First-principles data

When Ga2SbP (P-4m2) is calculated with first-order quasi-harmonic phonons in HSE06 (with r²SCAN's k-mesh correction), the HSE06 share of the thermal expansion from γ > 0 modes offset by γ < 0 modes at 300 K is 9 %.
When GaS₃Sc (Cmc2₁) is calculated with HSE06+D3, the HSE06 maximum zone-center phonon frequency without the non-analytical term correction is 391 1/cm.
When the Ni₅Sc₆ (123) surface (Immm) (no spin) is calculated with r2SCAN, the surface energy σ is 1.4 J/m^2.
We ran r²SCAN+U on Na₃NbO₄ (sodium orthoniobate) (Pmn2₁) and found that its elastic shear modulus is 16 GPa and its tensile modulus is 44 GPa.
When ScNbNi2Pb2 (R3m) (temperature: 300, mass of: Pb, mass: 118.7) is calculated with Boltzmann equation in r²SCAN, with Pb's mass set to 118.7, the coherence fraction κ_C/(κ_P + κ_C) at 300 K from r2SCAN BTE calculations with one element's mass modified is 1.25 %, the relative weight of four-phonon processes in the scattering of heat-conducting phonons at 300 K after changing the mass of one atomic species (r2SCAN Boltzmann transport) is 3.3 %, the mean free path above which phonons carry half of the heat at 300 K (Boltzmann transport equation, r²SCAN, altered mass for one element) is 56.6 nm, the κ_ph,a (300 K, r2SCAN BTE, modified mass for one atomic species) is 9.41 W/m·K, the b-direction κ_ph at 300 K from the Peierls–Boltzmann equation at the r²SCAN level, with one element assigned a different atomic mass is 9.41 W/m·K and the c-axis lattice thermal conductivity at 300 K from the Boltzmann transport equation in r2SCAN with the atomic mass of one element altered is 8.48 W/m·K.
When Li₄Ni₃O₁₆Sb₂Ti₃ (P1) is calculated with r²SCAN+U (remark: the magnetic order is undecided), the total magnetic moment per atom is 0.1 μB per atom.
We ran r²SCAN+U on CuFeO₃ (R3̄) and found that its total magnetic moment per atom is 0.6 μB per atom.
We ran r2SCAN on monoclinic double perovskite InNbO₆Sr₂ and found that its highest Γ-point phonon frequency without LO–TO splitting is 792 1/cm, its wavenumber of the most intense Raman band in the 700–1400 cm⁻¹ region is 792 1/cm, its dS/dΩ of the strongest Raman line within 700–1400 cm⁻¹ is 30.6 10⁻⁹ per cm and steradian, its peak area of the strongest Raman mode in the 700–1400 cm⁻¹ region normalized to the area of the entire spectrum is 11 % and its combined scattering efficiency of all Raman peaks from 700 to 1400 cm⁻¹ (longitudinal optical phonons omitted) is 30.8 10⁻⁹ per cm and steradian.
We ran r2SCAN on N₆Si₂Sr₅ (C2/c) and found that its volume is 17 A^3/atom.
When α-potassium nitrate (Pnma) is calculated with HSE06+D3, the total magnetic moment per atom is 0.0 μB per atom.
We ran HSE06, on the structure from r²SCAN+rVV10, of the electrons alone, at long wavelengths on LiAlTe2 (I-42d) and found that its birefringence at the HSE06 level is 0.050 and its n_HSE06 is 2.356.
We ran DD-r²SCANH on CaDy₄O₈Ra (Pmc2₁) (remark: 4f levels left out) and found that its calculated VBM–CBM gap is 6.2 eV.
When Zr6RuBi2 (P-62m) (spin-orbit: if heavy) is calculated with Eliashberg theory (on r²SCAN's linear response, with PBEsol's spin-orbit correction), the intrinsic coherence length ξ_0 (r²SCAN, SOC-corrected where applicable) is 22 nm, the relative width of the superconducting gap distribution on the Fermi surface in r2SCAN, with any spin-orbit coupling correction is 53 % and the r2SCAN λ⟨ω²⟩ with spin-orbit correction where applied is 159 meV².
We ran r2SCAN on Ge₄La₃Pd₇ (Immm) and found that its B_0 is 113 GPa.
We ran r²SCAN+rVV10 on O₁₄Rb₃V₅ (P31m) and found that its elastic shear modulus is 25 GPa and its tensile modulus is 63 GPa.
We ran r²SCAN+rVV10 on the Be₂CuNi₃ (103) surface (P4/mmm) (no spin) and found that its surface energy σ is 2.7 J/m^2.